Simulation summary

- hexagonal S1 Zn1 (space group P63/mmc, no. 194): PBE ΔE relative to R3m 338.1 meV atom⁻¹
- zinc-blende SiC: r2SCAN+D3(BJ) ΔE relative to R3m 0.12 meV atom⁻¹
- tetragonal O6 Pb2 Ti1 Zr1 (space group P4/mmm, no. 123): PBEsol (remark: doubtful: it includes the strain energy of another functional's geometry) ΔE relative to R3m 34.47 meV atom⁻¹
- orthorhombic O3 Sr1 Ti1 (space group Amm2, no. 38): PW91 (remark: doubtful: it includes the strain energy of another functional's geometry) ΔE relative to R3m 0.05 meV atom⁻¹
- cubic perovskite KNbO3: r2SCAN (remark: doubtful: it includes the strain energy of another functional's geometry) ΔE relative to R3m 6.96 meV atom⁻¹
- cubic GeTe (space group Fm-3m): LDA (remark: doubtful: it includes the strain energy of another functional's geometry) ΔE relative to R3m 4.87 meV atom⁻¹
- MgZnO2 (space group R-3m): PBEsol ΔE relative to R3m -17.46 meV atom⁻¹
- cubic Bi1 Sb1 (space group Fm-3m, no. 225): PBE (remark: doubtful: it includes the strain energy of another functional's geometry) ΔE relative to R3m 43.85 meV atom⁻¹
- alpha-GeSe: LDA (VWN) (remark: doubtful: it includes the strain energy of another functional's geometry) ΔE relative to R3m 26.93 meV atom⁻¹
- 4H-GeC (space group P63mc, no. 186), initially P63mc: PET-MAD-S 1.6 (machine-learned potential) ΔE relative to R3m 2.40 meV atom⁻¹
- SiSn (space group F-43m): GFN1-xTB (tight binding) ΔE relative to R3m -10.68 meV atom⁻¹
- delafossite CuAlO2 (space group R-3m, no. 166): PBE+U+D3(BJ) (remark: doubtful: it includes the strain energy of another functional's geometry) ΔE relative to R3m -423.1 meV atom⁻¹